Computed values

Compound & Case & Method & Remark & Bare-substrate work function [eV] \\
\hline
(10-10) face of bare ruthenium & ordered monolayer of the thiol C4H10S (R-SH → RS* + ½ H2, R = butyl), 4.36 × 10¹⁴ molecules/cm², 1 per cell & optB88-vdW on rev-vdW-DF2 geometries & not checked against measurements; noisy by about 0.05 eV & 5.04 \\
bare Ir(111) & ordered monolayer of the phosphonic acid C8H19O3P (R-PO(OH)2 → RPO3* + H2, R = octyl), 4.49 molecules per nm², 2 per cell & optB88-vdW on rev-vdW-DF2 geometries & not checked against measurements; noisy by about 0.05 eV & 5.77 \\
bare W(110) & ordered monolayer of the carboxylic acid C7HF5O2 (R-COOH → RCOO* + ½ H2, R = pentafluorophenyl), 3.54 molecules per nm², 2 per cell & rev-vdW-DF2 & not checked against measurements & 5.09 \\
(111) face of bare aluminum & ordered monolayer of the phosphonic acid C12H27O3P (R-PO(OH)2 → RPO3* + H2, R = dodecyl), 4.15 × 10¹⁴ molecules/cm², 2 per cell & r²SCAN+rVV10 on rev-vdW-DF2 geometries & not checked against measurements & 4.15 \\
bare NiAl(110) & ordered monolayer of the phosphonic acid C18H39O3P (R-PO(OH)2 → RPO3* + H2, R = octadecyl), 4.33 molecules per nm², 1 per cell & optB88-vdW on rev-vdW-DF2 geometries & not checked against measurements; noisy by about 0.05 eV & 4.91 \\
bare Ta(110) & ordered monolayer of the carboxylic acid C8H8O2 (R-COOH → RCOO* + ½ H2, R = benzyl), 4.35 molecules per nm², 2 per cell & BEEF-vdW on rev-vdW-DF2 geometries & not checked against measurements & 5.00 \\
bare RuO2(110) surface & ordered monolayer of the amine C8H19N (R-NH2 → RNH2*, R = octyl), 3.4 × 10¹⁴ molecules/cm², 2 per cell & BEEF-vdW on rev-vdW-DF2 geometries & not checked against measurements; r2SCAN+rVV10's magnetism here may be an artefact & 5.79 \\
clean Ta-terminated θ-TaN(0001) & ordered monolayer of the carboxylic acid C7H6O2 (R-COOH → RCOO* + ½ H2, R = phenyl), 3.84 × 10¹⁴ molecules/cm², 2 per cell & BEEF-vdW on rev-vdW-DF2 geometries & not checked against measurements & 5.25 \\
bare TiN(100) & ordered monolayer of the alkyne C20H38 (R-C≡CH → RCC* + ½ H2, R = octadecyl), 3.74 molecules per nm², 1 per cell & optB88-vdW on rev-vdW-DF2 geometries & not checked against measurements; noisy by about 0.05 eV & 3.21 \\
(111) face of bare gold & ordered monolayer of the phosphonic acid C11H26NO3P (R-PO(OH)2 → RPO3H* + ½ H2, R = 11-aminoundecyl), 3.43 × 10¹⁴ molecules/cm², 1 per cell & optB88-vdW on rev-vdW-DF2 geometries & not checked against measurements; noisy by about 0.05 eV; without the herringbone reconstruction & 5.48 \\
bare CoSi2(111), ending in a Si-Co-Si trilayer & ordered monolayer of the carboxylic acid C13H26O2 (R-COOH → RCOO* + ½ H2, R = dodecyl), 5.47 × 10¹⁴ molecules/cm², 2 per cell & r²SCAN+rVV10 on rev-vdW-DF2 geometries & not checked against measurements & 5.34 \\
(111) face of bare rhodium & ordered monolayer of the thiol C11H22S (R-SH → RS* + ½ H2, R = undec-10-enyl), 4.02 × 10¹⁴ molecules/cm², 1 per cell & optB88-vdW on rev-vdW-DF2 geometries & not checked against measurements; noisy by about 0.05 eV & 5.46 \\
(110) face of bare copper & ordered monolayer of the carboxylic acid C13H26O2 (R-COOH → RCOO* + ½ H2, R = dodecyl), 5.58 × 10¹⁴ molecules/cm², 1 per cell & r²SCAN+rVV10 on rev-vdW-DF2 geometries & not checked against measurements & 4.55 \\
bare Ti(0001) & ordered monolayer of the carboxylic acid C5H10O2 (R-COOH → RCOO* + ½ H2, R = butyl), 4.49 molecules per nm², 1 per cell & rev-vdW-DF2 & not checked against measurements; r2SCAN+rVV10's magnetism here may be an artefact & 4.59 \\
(111) face of bare silver & ordered monolayer of the thiol C11H24OS (R-SH → RS* + ½ H2, R = 11-hydroxyundecyl), 3.97 × 10¹⁴ molecules/cm², 2 per cell & BEEF-vdW on rev-vdW-DF2 geometries & not checked against measurements & 4.67 \\
bare β-Mo2N(001) & ordered monolayer of the carboxylic acid C7H6O2 (R-COOH → RCOO* + ½ H2, R = phenyl), 3.69 molecules per nm², 2 per cell & r²SCAN+rVV10 on rev-vdW-DF2 geometries & not checked against measurements; r2SCAN+rVV10's magnetism here may be an artefact & 3.80 \\
bare RuAl(110) surface & ordered monolayer of the thiol C11H24OS (R-SH → RS* + ½ H2, R = 11-hydroxyundecyl), 5.32 × 10¹⁴ molecules/cm², 2 per cell & optB88-vdW on rev-vdW-DF2 geometries & not checked against measurements; r2SCAN+rVV10's magnetism here may be an artefact; noisy by about 0.05 eV & 4.91 \\
(110) face of bare niobium & ordered monolayer of the carboxylic acid C7H6O2 (R-COOH → RCOO* + ½ H2, R = phenyl), 5.21 × 10¹⁴ molecules/cm², 2 per cell & rev-vdW-DF2 & not checked against measurements & 4.70 \\